Simulation summary

| Compound | Space group | System | Theory | Remark | Result |
|---|---|---|---|---|---|
| Lu2CCl2 | R-3m | -2% uniaxial strain along [1-100] | TASK | doubtful | directionally averaged hole effective mass (harmonic mean) 1.102 mₑ |
| CaAl2S4 | I422 | -1.6% uniaxial strain along [100] | HSEsol | doubtful | directionally averaged hole effective mass (harmonic mean) 1.003 mₑ |
| C10H6Te2 | No. 2 | -2.4% biaxial strain in the (001) plane | r2SCAN+D4+SOC | - | directionally averaged hole effective mass (harmonic mean) 1.710 mₑ |
| BiLaO3 | No. 164 | - | r²SCAN | - | directionally averaged hole effective mass (harmonic mean) 1.866 mₑ |
| C10H10Au2Cl2N2S2 | No. 2 | - | LDA | doubtful | directionally averaged hole effective mass (harmonic mean) 5.518 mₑ |
| V2TiSrO8 | No. 164 | +3.6% biaxial strain in the (11-20) plane, other dimensions held | r²SCAN | doubtful | directionally averaged hole effective mass (harmonic mean) 2.194 mₑ |
| Bi2RaO6 | No. 162 | - | GGA-PBEsol | doubtful | directionally averaged hole effective mass (harmonic mean) 1.881 mₑ |
| TaBiCa2O6 | No. 12 | - | GGA-PBEsol | - | directionally averaged hole effective mass (harmonic mean) 0.567 mₑ; polycrystalline shear modulus in the Voigt-Reuss-Hill approximation 56.56 GPa; VRH-averaged elastic modulus E 149.8 GPa; ν_VRH 0.324; polycrystalline longitudinal sound velocity 5.651 km s⁻¹ |